Simulation summary

Crystal	Symmetry	Case	Method	Remark	Result
La2ScGe2	P4/mbm	-	r2SCAN meta-GGA	-	density of states N(E) averaged over approximately E_F ± 0.4 eV 0.749 states/eV per atom
B4P2AsSb	Cm	-	DFT (PBEsol)	-	E_f -0.07 eV/atom
CaMg4Rh	Pmma	-	OFR2	-	density of states N(E) averaged over approximately E_F ± 0.4 eV 0.536 states/eV per atom
α-Cu3V2O8	-	copper-site ruthenium (Ru_Cu) (5-fold site), 1/6 substitution	r2SCAN meta-GGA	doubtful: two programs disagree under PBEsol	net spin magnetisation per cell 5 μ_B